First-principles data

We ran r²SCAN+rVV10 on rescaled r²SCAN geometries on Cl trapped at a vacancy of Sc in ScAl (space group Pm-3m) (remark: not checked against measurements) and found that its log10 of the vacancies per host atom needed to trap half of the Cl (100 °C) is -16.5, its log10 of the vacancies per host atom needed to trap half of the Cl (400 °C) is -9.8 and its log10 of the vacancies per host atom needed to trap half of the Cl (800 °C) is -6.7. We ran PBEsol on rescaled r²SCAN geometries on Cl bound to the Rh vacancy in RhAl (space group Pm-3m, no. 221) (remark: not checked against measurements; the small cell strains the interstitial, raising its energy) and found that its log10 of the vacancies per host atom needed to trap half of the Cl (100 °C) is -60.2, its log10 of the vacancies per host atom needed to trap half of the Cl (400 °C) is -33.9 and its log10 of the vacancies per host atom needed to trap half of the Cl (800 °C) is -21.7. We ran DFT (r2SCAN) on Cl trapped at a vacancy of Co in CoAl (space group Pm-3m) (remark: not checked against measurements; run without spin, though r2SCAN would give the crystal moments; the small cell strains the interstitial, raising its energy) and found that its log10 of the vacancies per host atom needed to trap half of the Cl (100 °C) is -54.0, its log10 of the vacancies per host atom needed to trap half of the Cl (400 °C) is -30.4 and its log10 of the vacancies per host atom needed to trap half of the Cl (800 °C) is -19.5. We ran DFT (r2SCAN) on Cl trapped at a vacancy of Si in RuSi (space group Pm-3m) (remark: not checked against measurements; the small cell strains the interstitial, raising its energy) and found that its log10 of the vacancies per host atom needed to trap half of the Cl (100 °C) is -66.7, its log10 of the vacancies per host atom needed to trap half of the Cl (400 °C) is -37.1 and its log10 of the vacancies per host atom needed to trap half of the Cl (800 °C) is -23.4. We ran DFT (r2SCAN) on Cl bound to the Cu vacancy in CuAl$_{2}$ (space group I4/mcm, no. 140) (remark: not checked against measurements) and found that its log10 of the vacancies per host atom needed to trap half of the Cl (100 °C) is -11.4, its log10 of the vacancies per host atom needed to trap half of the Cl (400 °C) is -7.0 and its log10 of the vacancies per host atom needed to trap half of the Cl (800 °C) is -5.0. We ran r²SCAN+rVV10 on rescaled r²SCAN geometries on Cl trapped at a vacancy of Ni in Ni3Al (space group Pm-3m) (remark: not checked against measurements; run without spin, though r2SCAN would give the crystal moments; the small cell strains the interstitial, raising its energy) and found that its log10 of the vacancies per host atom needed to trap half of the Cl (100 °C) is -50.0, its log10 of the vacancies per host atom needed to trap half of the Cl (400 °C) is -27.8 and its log10 of the vacancies per host atom needed to trap half of the Cl (800 °C) is -17.6. We ran DFT (r2SCAN) on Cl bound to the Ti vacancy in TiSi$_{2}$ (space group Fddd, no. 70) (remark: not checked against measurements) and found that its log10 of the vacancies per host atom needed to trap half of the Cl (100 °C) is -36.2, its log10 of the vacancies per host atom needed to trap half of the Cl (400 °C) is -20.4 and its log10 of the vacancies per host atom needed to trap half of the Cl (800 °C) is -13.1. We ran r²SCAN+rVV10 on rescaled r²SCAN geometries on Cl bound to the Ni vacancy in NiSi (space group Pnma, no. 62) (remark: not checked against measurements; the small cell strains the interstitial, raising its energy) and found that its log10 of the vacancies per host atom needed to trap half of the Cl (100 °C) is -29.1, its log10 of the vacancies per host atom needed to trap half of the Cl (400 °C) is -16.3 and its log10 of the vacancies per host atom needed to trap half of the Cl (800 °C) is -10.3. We ran PBEsol on rescaled r²SCAN geometries on Cl bound to the Al vacancy in TiAl$_{3}$ (space group I4/mmm, no. 139) (lowest-energy Al site) (remark: not checked against measurements) and found that its log10 of the vacancies per host atom needed to trap half of the Cl (100 °C) is -65.7, its log10 of the vacancies per host atom needed to trap half of the Cl (400 °C) is -36.6 and its log10 of the vacancies per host atom needed to trap half of the Cl (800 °C) is -23.2. When Cl bound to the Al vacancy in NiAl (space group Pm-3m, no. 221) is calculated with DFT (r2SCAN) (remark: not checked against measurements; the small cell strains the interstitial, raising its energy; the lone vacancy reconstructs, with one Ni atom moved from its own site to a site of Al), the log10 of the vacancies per host atom needed to trap half of the Cl (100 °C) is -53.9, the log10 of the vacancies per host atom needed to trap half of the Cl (400 °C) is -30.0 and the log10 of the vacancies per host atom needed to trap half of the Cl (800 °C) is -18.9. When Cl trapped at a vacancy of Al in Ru2Al3 (space group I4/mmm) (the lowest of the inequivalent Al sites) is calculated with RPBE on rescaled r²SCAN geometries (remark: not checked against measurements), the log10 of the vacancies per host atom needed to trap half of the Cl (100 °C) is -58.5, the log10 of the vacancies per host atom needed to trap half of the Cl (400 °C) is -32.7 and the log10 of the vacancies per host atom needed to trap half of the Cl (800 °C) is -20.7. When Cl bound to the Ru vacancy in RuAl (space group Pm-3m, no. 221) is calculated with RPBE on rescaled r²SCAN geometries (remark: not checked against measurements), the log10 of the vacancies per host atom needed to trap half of the Cl (100 °C) is -48.7, the log10 of the vacancies per host atom needed to trap half of the Cl (400 °C) is -27.8 and the log10 of the vacancies per host atom needed to trap half of the Cl (800 °C) is -18.2. We ran r²SCAN+rVV10 on rescaled r²SCAN geometries on one chlorine atom captured by a single vacancy in Ru (space group P6$_{3}$/mmc, no. 194) (remark: not checked against measurements; the small cell strains the interstitial, raising its energy) and found that its log10 of the vacancies per host atom needed to trap half of the Cl (100 °C) is -84.6, its log10 of the vacancies per host atom needed to trap half of the Cl (400 °C) is -47.3 and its log10 of the vacancies per host atom needed to trap half of the Cl (800 °C) is -30.0. We ran RPBE on rescaled r²SCAN geometries on Cl bound to the Pt vacancy in PtAl$_{2}$ (space group Fm-3m, no. 225) (remark: not checked against measurements; a lower, broken-up form of the interstitial isn't counted) and found that its log10 of the vacancies per host atom needed to trap half of the Cl (100 °C) is -50.3, its log10 of the vacancies per host atom needed to trap half of the Cl (400 °C) is -27.6 and its log10 of the vacancies per host atom needed to trap half of the Cl (800 °C) is -17.1. When Cl trapped at a vacancy of Os in OsAl (space group Pm-3m) is calculated with DFT (r2SCAN) (remark: not checked against measurements), the log10 of the vacancies per host atom needed to trap half of the Cl (100 °C) is -62.3, the log10 of the vacancies per host atom needed to trap half of the Cl (400 °C) is -35.3 and the log10 of the vacancies per host atom needed to trap half of the Cl (800 °C) is -22.8. When Cl bound to the N vacancy in ZrN (space group Fm-3m, no. 225) is calculated with PBEsol on rescaled r²SCAN geometries (remark: not checked against measurements; the small cell strains the interstitial, raising its energy), the log10 of the vacancies per host atom needed to trap half of the Cl (100 °C) is -78.0, the log10 of the vacancies per host atom needed to trap half of the Cl (400 °C) is -43.0 and the log10 of the vacancies per host atom needed to trap half of the Cl (800 °C) is -26.8. We ran RPBE on one chlorine atom captured by a single vacancy in Ni (space group Fm-3m, no. 225) (FM) (remark: not checked against measurements) and found that its log10 of the vacancies per host atom needed to trap half of the Cl (100 °C) is -49.8, its log10 of the vacancies per host atom needed to trap half of the Cl (400 °C) is -28.6 and its log10 of the vacancies per host atom needed to trap half of the Cl (800 °C) is -18.8.